Computed values

We ran r2SCAN+rVV10 on an O DB (two Hf backbonds) + H near the a-HfO$_2$/ML-WSe$_2$ interface (1.5 Å from interface 1 on the amorphous HfO$_2$ side) (remark: one site in one model; shallow levels aren't counted; a lower structure may be missing) and found that its energetically favoured defect charge q throughout the energy gap of single-layer WSe$_2$ is 0.00 e.